Simulation summary

## Hf2SeS (Imm2)
r2SCAN results
ρ: 10.71 g cm⁻³
average nearest-neighbor distance ⟨dNN⟩: 2.643 angstrom
unit-cell edge length a: 3.448 angstrom
unit cell dimension b: 7.045 angstrom
lattice constant c: 5.976 angstrom
average distance from the Hf site to its 6 nearest neighbors: 2.659 angstrom

## γ'-MoC
r2SCAN results
ρ: 8.605 g cm⁻³
average nearest-neighbor distance ⟨dNN⟩: 2.193 angstrom
unit-cell edge length a: 2.913 angstrom
lattice constant c: 11.34 angstrom
average distance from the C site to its 6 nearest neighbors: 2.200 angstrom
observed: a = 2.932, c = 10.97 Å (γ', TiAs type, 298 K); MoC (hexagonal): density = 8.78 g/cm³

## IrAg2CuAl2 (P-4m2)
PBEsol results
ρ: 8.318 g cm⁻³
average nearest-neighbor distance ⟨dNN⟩: 2.486 angstrom
unit-cell edge length a: 4.386 angstrom
lattice constant c: 5.453 angstrom
average distance from the Ag site to its 10 nearest neighbors: 2.831 angstrom

## TaPd (P4/nmm)
PBE results
ρ: 14.28 g cm⁻³
average nearest-neighbor distance ⟨dNN⟩: 2.715 angstrom
unit-cell edge length a: 3.313 angstrom
lattice constant c: 6.089 angstrom
average distance from the Pd site to its 8 nearest neighbors: 2.776 angstrom

## CaF2-type NiSi2, (001) plane strained biaxially by +1.5%
PBE results
ρ: 4.690 g cm⁻³
average nearest-neighbor distance ⟨dNN⟩: 2.365 angstrom
shortest center-to-vertex distance in the Si coordination polyhedron: 2.365 angstrom
first-shell Si bond distance (max.): 2.365 angstrom
strain along the (001) plane normal: -2.165 %
observed: unstrained NiSi2 (cubic, Fm-3m): density = 4.83 g/cm³ (298 K)

## pyrite-type OsS2 (Pa-3)
PBEsol results
ρ: 9.577 g cm⁻³
average nearest-neighbor distance ⟨dNN⟩: 2.280 angstrom
unit-cell edge length a: 5.608 angstrom
average distance from the Os site to its 6 nearest neighbors: 2.342 angstrom
observed: density = 9.47 g/cm³ (cubic), a = 5.62 Å (erlichmanite, approximate value)

## NbRuMo (P3m1)
PBEsol results
ρ: 10.44 g cm⁻³
average nearest-neighbor distance ⟨dNN⟩: 2.687 angstrom
unit-cell edge length a: 4.389 angstrom
lattice constant c: 2.765 angstrom
average distance from the Ru site to its 8 nearest neighbors: 2.720 angstrom

## ZrGeO4 (Cmmm)
PBEsol results
ρ: 5.663 g cm⁻³
average nearest-neighbor distance ⟨dNN⟩: 1.942 angstrom
unit-cell edge length a: 6.538 angstrom
unit cell dimension b: 6.679 angstrom
lattice constant c: 3.060 angstrom
average distance from the Ge site to its 6 nearest neighbors: 1.937 angstrom